Crystal  Case  Functional  Remark  Energy of the conduction valley at 0.21 of the way from Γ to Z relative to the band edge in the undoped host [eV]  Height of the R conduction valley above the conduction band minimum, undoped host [eV]
1.4×10²¹ cm⁻³ C-doped InAlP2 (P-4m2 host, In-site dopant fraction 12.5%)  ordered alloy, periodic array of neutral dopants, at the undoped r2SCAN lattice, site symmetry m, no spin-orbit coupling  TASK on r2SCAN geometries  not checked against measurements; another form is close in energy, and other methods may prefer it  0.113  0.117